Calculated properties

We ran rev-vdW-DF2 on atomic Ru adsorbed on Ru(0001) precovered with 1.9 C6H6 per nm² (lateral cell area: 1.59 nm²) (remark: this method missed its lab check on clean surfaces; the clean surface's cell may differ in width) and found that its change in adsorption energy relative to the clean surface (positive = weaker binding) is 0.24 eV. We ran optB88-vdW//rev-vdW-DF2 on N2H4 on Cp-precovered Mo(110) (2.3 Cp/nm²) (lateral cell area: 1.75 nm²) (remark: the same calculation in rev-vdW-DF2 missed its lab check on clean surfaces; the clean surface's cell may differ in width) and found that its change in adsorption energy relative to the clean surface (positive = weaker binding) is 0.44 eV.